When Ca on the Al site (Ca_{Al}) in w-aluminum nitride (charge 0, spin 1/2, about Cs symmetry, nucleus: Al with 4 N at 1.88 to 1.90 Å, 3.28 Å from the atom with the most spin, mean of 2 alike) is calculated with HSE06 hybrid DFT (remark: the isotropic part lacks core polarization), the principal ²⁷Al hyperfine value (smallest in size) is -0.14 MHz, the principal ²⁷Al hyperfine value (middle in size) is -0.22 MHz and the principal ²⁷Al hyperfine value (largest in size) is 1.34 MHz.